First-principles data

| Formula | Space group | measured | Functional | DOS within ~0.4 eV of E<sub>F</sub> [states/eV per atom] | Degree of spin polarisation around E<sub>F</sub> [%] | Largest local spin magnetic moment μ<sub>spin</sub> [μ_B] |
|---|---|---|---|---|---|---|
| L12 FePd3 | Pm-3m | ordered moment = 2.73 μB (AuCu3 type, for Fe, literature value, atomic order possibly incomplete) | MS-PBEl | 0.783 | -43.72 | 3.426 |